{"formula": "TiN", "sg": "Fm-3m", "case": "relaxed [111] tensile loading at a fixed hydrostatic pressure of −2 GPa, stress and strain measured from equilibrium at that pressure", "xc": "r2SCAN meta-GGA", "length of the most stretched Ti–N bond at 12.5% tensile strain [Å]": 2.182}